- H interstitial defect near the Al2O3–GaN(0001) interface, z = 5.1 Å into the GaN from interface 2, GaN N face (000-1) against Al2O3, coordination 1 N (q = +1) and 3 Ga (q = -1): DFT (r2SCAN) (remark: one site in one model; a metastable level in HSE06; the same calculation in HSE06 missed its lab check) 0/-1 CTL relative to the GaN VBM 1.41 eV
- Si dangling bond (backed by three N) with P in place of the Si near the interface of Si3N4 on the polar faces of GaN, interface 2, GaN (000-1) (N face)/amorphous Si3N4, d = 1.0 Å into the Si3N4: TASK (remark: one site in one model; a metastable level in HSE06; the same calculation in HSE06 missed its lab check) +1/0 CTL relative to the GaN VBM 1.06 eV
- V_N near the interfaces of SiO2 on polar-terminated GaN, d = 5.9 Å from interface 2 into GaN, (000-1) N-face of GaN abutting SiO2, NN: 4 Ga: TASK (remark: one site in one model; one charge is only metastable; the same calculation in HSE06 missed its lab check) +2/+1 CTL relative to the GaN VBM -0.11 eV